Simulation summary

Zn2HfSnN4 (Pc, No. 7)
functional: PBE
atomic volume: 14 Å³/atom

Sc2ZrHfO7 (Cmc21, No. 36)
functional: SevenNet-0+D3(BJ) (machine-learned potential)
formation energy per atom: -3.3 eV per atom

ZnGeN2 (R3m, No. 160)
functional: PBE+D3
remark: doubtful: it includes the strain energy of another functional's geometry
formation energy per atom: -0.1 eV per atom

SbMnO3 (I4mm)
functional: r2SCAN+rVV10
total magnetic moment per atom: 0.0 μ_B/atom

ordered Ca0.5Sr0.5RuO3 (Imm2, No. 44)
functional: PW91
total magnetic moment per atom: 0.4 μ_B/atom

ordered CsO3Br0.5Cl0.5 (Cm, No. 8)
functional: WC
remark: doubtful: it includes the strain energy of another functional's geometry
formation energy per atom: -0.8 eV per atom

AgCrVO5 (Pmn21)
functional: r²SCAN
maximum site-projected spin moment: 2.010 μ_B

ordered Hf0.5Zr0.5Se2 (P-3m1, No. 164)
functional: PET-OMAD-S+D3(BJ) (machine-learned potential)
minimum optical phonon frequency ω_min at the Γ point (imaginary modes negative): 35.68 cm-1

EuSnN2 (P3m1), +0.8% biaxial strain in the (0001) plane
functional: r²SCAN
remark: doubtful: the average over energy may be far from the value at the Fermi level itself, and can even change the other way
DOS near EF (about ±0.2 eV): 0.644 states/eV per atom

LuTlTe2 (I4/mcm, No. 140)
functional: SevenNet-0 (machine-learned potential)
formation energy per atom: -0.8 eV per atom

Ti4VCN4 (Immm, No. 71), biaxially strained by +1.6% in the (001) plane
functional: revPBE
DOS near EF (about ±0.2 eV): 0.502 states/eV per atom

LaAu2Si2 (I4/mmm, No. 139)
functional: PBE
minimum optical phonon frequency ω_min at the Γ point (imaginary modes negative): 57.15 cm-1